Simulation summary

* In4GaAs4Sb [I-4m2]: sX-LDA calculated band-gap energy 0.00 eV
* Al2S2Se [C2/m]: HISS electron effective mass 0.61 m₀
* IrSb [P63/mmc], Pt substituting for Ir, 1 in 24: DFT-r2SCAN lattice constant a 4.034 Å, cell length c 5.562 Å, mean distance between the dopant and its 8 nearest neighbours 2.757 Å, lattice volume change on a per-atom basis 0.249 %
* lithium orthoniobate (Li3NbO4) [I-43m], Ni substituting for Li, 1 in 12: DFT-HSE06 (remark: doubtful: it includes the strain energy of another functional's geometry) substitution energy 3.05 eV